AgCuZrTe$_3$ (No. 12), electrons in the conduction band by r2SCAN + SOC (remark: The undoped crystal's own electrons and holes change the coefficient by 10 μV/K or more up to 10¹⁸ per cm³ at 300 K, up to 10¹⁹ at 600 K and up to 10²⁰ at 900 K, and the second set's often at heavier doping and lower temperature too. Those values, of which some even have their sign reversed, hang on the gap, and on giving electrons and holes the same relaxation time. r2SCAN usually makes a gap too narrow. HSE06 gives these bands a gap of 0.54 eV) => highest power factor over relaxation time (300 K) 13 ×10¹⁰ W/(m K² s), highest power factor over relaxation time (600 K) 20 ×10¹⁰ W/(m K² s), highest power factor over relaxation time (900 K) 25 ×10¹⁰ W/(m K² s)
Al2Se2S (Imm2), electrons by r2SCAN + SOC => highest power factor over relaxation time (with a coefficient of at least 100 microvolt per K, 300 K) 6.8 ×10¹⁰ W/(m K² s), highest power factor over relaxation time (with a coefficient of at least 100 microvolt per K, 600 K) 23 ×10¹⁰ W/(m K² s)
Mg(BF4)F (C2/c), holes by HSE06 + SOC (remark: The holes are so heavy that they may hop rather than move in bands, which the calculation assumes) => highest power factor over relaxation time (300 K) 3.7 ×10¹⁰ W/(m K² s), highest power factor over relaxation time (600 K) 2.9 ×10¹⁰ W/(m K² s), highest power factor over relaxation time (900 K) 2.3 ×10¹⁰ W/(m K² s)
KLiTe (No. 129), p-type carriers by HSE06 + SOC => highest power factor over relaxation time (300 K) 6.1 ×10¹⁰ W/(m K² s), highest power factor over relaxation time (600 K) 13 ×10¹⁰ W/(m K² s), highest power factor over relaxation time (900 K) 25 ×10¹⁰ W/(m K² s)
Tl2Te3 (C2/c), electrons by r2SCAN + SOC (remark: The undoped crystal's own electrons and holes change the coefficient by 10 μV/K or more up to 10¹⁸ per cm³ at 600 K and up to 10¹⁹ at 900 K, and the second set's often at heavier doping and lower temperature too. Those values hang on the gap, and on giving electrons and holes the same relaxation time. r2SCAN usually makes a gap too narrow. HSE06 gives these bands a gap of 0.68 eV) => highest power factor over relaxation time (with a coefficient of at least 100 microvolt per K, 300 K) 6.9 ×10¹⁰ W/(m K² s)
Ca2PN3 (Cmce), holes by r2SCAN + SOC => highest power factor over relaxation time (300 K) 13 ×10¹⁰ W/(m K² s), highest power factor over relaxation time (600 K) 27 ×10¹⁰ W/(m K² s), highest power factor over relaxation time (900 K) 39 ×10¹⁰ W/(m K² s)
SeS (No. 1), electrons in the conduction band by r2SCAN + SOC => highest power factor over relaxation time (with a coefficient of at least 100 microvolt per K, 300 K) 12 ×10¹⁰ W/(m K² s)
K$_4$ZnAs$_2$ (No. 166), electrons in the conduction band by HSE06 + SOC => highest power factor over relaxation time (300 K) 2.1 ×10¹⁰ W/(m K² s), highest power factor over relaxation time (600 K) 5.7 ×10¹⁰ W/(m K² s), highest power factor over relaxation time (900 K) 10 ×10¹⁰ W/(m K² s)
La$_2$ZnPtO$_6$ (No. 14), p-type carriers by HSE06 + SOC => highest power factor over relaxation time (300 K) 5.1 ×10¹⁰ W/(m K² s), highest power factor over relaxation time (600 K) 8.9 ×10¹⁰ W/(m K² s), highest power factor over relaxation time (900 K) 9.2 ×10¹⁰ W/(m K² s)
In$_2$SiS$_3$ (No. 2), electrons in the conduction band by HSE06 + SOC => highest power factor over relaxation time (300 K) 12 ×10¹⁰ W/(m K² s), highest power factor over relaxation time (600 K) 31 ×10¹⁰ W/(m K² s), highest power factor over relaxation time (900 K) 42 ×10¹⁰ W/(m K² s)
BaAl$_2$Si$_3$O$_4$N$_4$ (No. 36), p-type carriers by HSE06 + SOC => highest power factor over relaxation time (300 K) 10 ×10¹⁰ W/(m K² s), highest power factor over relaxation time (600 K) 16 ×10¹⁰ W/(m K² s), highest power factor over relaxation time (900 K) 18 ×10¹⁰ W/(m K² s)
Y$_3$CuGeS$_7$ (No. 173), electrons in the conduction band by HSE06 + SOC => highest power factor over relaxation time (300 K) 21 ×10¹⁰ W/(m K² s), highest power factor over relaxation time (600 K) 37 ×10¹⁰ W/(m K² s), highest power factor over relaxation time (900 K) 41 ×10¹⁰ W/(m K² s)
Sn$_2$TeS$_6$ (No. 162), electrons in the conduction band by r2SCAN + SOC (remark: The undoped crystal's own electrons and holes change the coefficient by 10 μV/K or more up to 10¹⁸ per cm³ at 900 K, and the second set's often at heavier doping and lower temperature too. Those values hang on the gap, and on giving electrons and holes the same relaxation time. r2SCAN usually makes a gap too narrow. HSE06 gives these bands a gap of 1.36 eV) => highest power factor over relaxation time (with a coefficient of at least 100 microvolt per K, 300 K) 18 ×10¹⁰ W/(m K² s)
orthorhombic PbF$_2$, p-type carriers by r2SCAN + SOC => highest power factor over relaxation time (300 K) 12 ×10¹⁰ W/(m K² s), highest power factor over relaxation time (600 K) 31 ×10¹⁰ W/(m K² s), highest power factor over relaxation time (900 K) 41 ×10¹⁰ W/(m K² s)
SnSb2Te4 (R-3m), electrons by r2SCAN + SOC (remark: The undoped crystal's own electrons and holes change the coefficient by 10 μV/K or more up to 10¹⁸ per cm³ at 300 K, up to 10¹⁹ at 600 K and up to 10²⁰ at 900 K, and the second set's often at heavier doping and lower temperature too. Those values, of which some even have their sign reversed, hang on the gap, and on giving electrons and holes the same relaxation time. r2SCAN usually makes a gap too narrow. HSE06 gives these bands a gap of 0.12 eV) => highest power factor over relaxation time (with a coefficient of at least 100 microvolt per K, 300 K) 3.8 ×10¹⁰ W/(m K² s)
BN (Fmm2), holes by r2SCAN + SOC => highest power factor over relaxation time (300 K) 10 ×10¹⁰ W/(m K² s), highest power factor over relaxation time (600 K) 35 ×10¹⁰ W/(m K² s), highest power factor over relaxation time (900 K) 70 ×10¹⁰ W/(m K² s)